First-principles data

compound & case & functional & remark & result \\
\hline
bare (110) face of GaAs & C atom (bonded to H and 2 C; C-C 1.38 to 1.41 Å) of intact adsorbed Pt(MeCp)Me3, 0.74 nm⁻² coverage & r2SCAN ΔSCF on r2SCAN+rVV10 geometries & its lab check passed, but had no case like this; partly dissociated, with a bond stretched by over 18% & binding energy E$_b$ of the carbon 1s level with respect to the vacuum level of the surface without adsorbates (calibrated to one measured line) 288.83 eV \\
CuBiP$_2$S$_6$ monolayer with the CuInP$_2$S$_6$ prototype structure & undisplaced configuration, polar-phase lattice constants & r²SCAN & not checked against measurements & relative energy (polar phase taken as zero) 301.33 meV per 10-atom cell \\